Crystal; Space group; Case; Functional; Remark; Result
Sc₂FeAg(1 1 0); P4/mmm; thickness t = 6.6 Å; rMS-RPBEl; doubtful; density of states within about 0.2 eV of the Fermi energy 0.967 states/eV per atom
Pd12Au3Sb; P4/mmm; -; r²SCAN+D3(BJ)-ATM; -; density of states within about 0.4 eV of the Fermi energy 0.989 states/eV per atom
W₂STe₃; Pm; two-dimensional crystal, 1-layer slab; r²SCAN+D3(BJ); doubtful; vacuum work function 5.00 eV
scheelite-type zirconium silicate; -; Br(O) center, 1 out of 16; PBEsol; -; substitution energy E_sub 7.34 eV
Ni₄Cu₃(1 0 0); I4/mmm; thickness t = 4.9 Å; r2SCAN; -; specific surface energy 2.20 J/m²
Ga5N3SeS2; Pmm2; -; PET-OMAD-S (machine-learned potential); -; V/N 15.3 Å^3/atom
CdI2-type cobalt(II) bromide; -; two-dimensional crystal, 4 monolayers; HSE12; -; VBM depth below vacuum 7.73 eV
In₅GaP₂As₄; P3m1; Si(Ga) center, 1 out of 4; PBEsol; doubtful; "net spin magnetization integrated over the cell 0.155 μB; largest on-site spin moment 0.019 μB"
Zr₃Se₄Te₂; -; two-dimensional crystal; HISS; -; VBM depth below vacuum 5.78 eV
NiCu₂Zn₃(101̄0); P3̄m1; thickness t = 10.6 Å; HSE06; doubtful: it includes the strain energy of another functional's geometry; specific surface energy 1.51 J/m²
Ga₃AlN₄(112̄0); R3m; thickness t = 4.7 Å; r2SCAN; -; specific surface energy 2.22 J/m²
TiPt₂Cu; P4/mmm; -; HSE06; -; calculated band-gap energy 0.00 eV